First-principles data

rev-vdW-DF2 run on subsurface interstitial H under the Si-terminated hexagonal MoSi2(10-11) surface, the most weakly bound atom of an adsorbed layer of 9.8 H atoms/nm² (7 per cell), with the others left on the surface, most stable site up to 2.15 Å deep (remark: this method missed its lab check on pure metals) finished: energy with respect to surface-adsorbed H = 1.14 eV
r2SCAN run on amorphous ternary oxide containing gallium and zinc in a mole ratio of 1 to 1, Ga atom (bonded to 4 O; 1.98 Å from the defect) at an O vacancy (charge 0; the missing O was bonded to 2 Ga and 1 Zn; nearest metals Ga at 1.4 Å, Zn at 1.9 Å, Ga at 2.0 Å, Ga at 3.3 Å and Ga at 3.4 Å) (remark: not checked against measurements; a learned potential made the glass; with the core hole its sign may differ) finished: initial-state chemical shift of the Ga 1s binding energy from its mean in the defect-free film = 0.24 eV, initial-state ΔBE(Ga 1s) vs. the same atom without the defect = 0.17 eV
r2SCAN run on m-hafnium oxide, complex of a sulfur-on-oxygen substitution and a zirconium-on-hafnium substitution, lowest-energy configuration for each charge state (remark: its two charges lie on unlike sites or axes; not checked against measurements) finished: (2+/0) transition level above the valence band = 1.22 eV, pressure derivative of the (+2/0) level position above the valence-band maximum = -10 meV/GPa, pressure coefficient of the depth of the (+2/0) charge transition level below the conduction band edge = 15 meV/GPa
RPBE on rescaled r²SCAN geometries run on Rh in Fm-3m, cleavage through a sheet of Au on Rh sites in the (111) plane, 4.0 Au per nm² or 1 per 4 primitive cells of the plane, neutral cell, cut between atomic planes 2.19 Å apart (remark: not checked against measurements; may be of another magnetic state) finished: W_sep(with Au) − W_sep(pure) per Au atom for rigid cleavage = -0.89 eV, critical stress σc for rigid cleavage, estimated at the r²SCAN peak-stress opening = 25.7 GPa, relative change in peak traction compared with the pure crystal, estimated at the r2SCAN peak opening = -13.8 %
DD-r²SCAN run on β-silicon nitride, complex of a phosphorus-on-silicon substitution and a phosphorus-on-silicon substitution, M_tot = 0 μ_B at q = 0, M_tot = 1 μ_B at q = -1 (remark: it has rearranged away from the named sites; one charge is never the lowest (negative U); such values missed their lab check) finished: energy released on relaxing charge state 0 from the equilibrium geometry of charge state -1 to its own = 2.23 eV, Huang-Rhys parameter for charge state 0, from the relaxed geometry of charge state -1 = 30, effective vibrational energy ħΩ of the charge 0 state along the 0/-1 configuration coordinate = 70 meV, effective vibrational energy ħΩ of the charge -1 state along the 0/-1 configuration coordinate = 37 meV, emission bandwidth at 0 K for hole capture by a center of charge -1 = 0.67 eV
HSE06 run on HZO in No. 7, complex of a nitrogen-on-oxygen substitution and a tungsten-on-hafnium substitution, polar orthorhombic phase, Hf and Zr in alternate (001) planes, charge 0, spin 1/2, on the O site with 2 Hf and 1 Zr at a mean 2.11 Å, about C1 symmetry, nucleus: Zr with 7 O at 2.04 to 2.28 Å, 3.4 Å from the atom with the most spin (remark: hardly checked against measurements for such a metal; the isotropic part lacks core polarization) finished: b(⁹¹Zr) (axial hf coupling, A∥ = a + 2b) = -0.86 MHz
PBE0-D3(BJ) on r²SCAN+rVV10 geometries run on amorphous-phase As2Se3, reaction As-As + HCl → As-Cl + H-As of one molecule with one As-As bond, selected As–As bond, r = 2.55 Å, low TS energy, attacked As bound to 2 Se and 1 As, leaving As bound to 1 Se and 2 As at 85° and 101° to the bond (remark: a learned potential made the glass; the highest of 2 saddles; a higher saddle may lie on the way) finished: theoretical zone-centre energy gap of the cell at the reaction's saddle point = 2.30 eV
transition-state theory on HSE06-D3(BJ)//r²SCAN+rVV10 run on clean, fully strained Si0.5Ge0.5(001)-2×1, lattice-matched in plane to Si (strain −2.0%), reaction N (adatom) + Si (top layer) → N (top layer) + Si (adatom) (an adatom's exchange into the top layer), periodic surface cell, 2.36 nm² (remark: not checked against measurements; a bare dimer is flat rather than buckled in some state; may be too high, as neighbouring dimers tilt alike at a saddle; one random arrangement of the alloy) finished: log10(k/s⁻¹) from an intermediate at 400 °C = 4.0, log10(k/s⁻¹) from an intermediate at 600 °C = 6.1, log10(k/s⁻¹) from an intermediate at 800 °C = 7.5, log10(k/s⁻¹) from an intermediate at 1000 °C = 8.4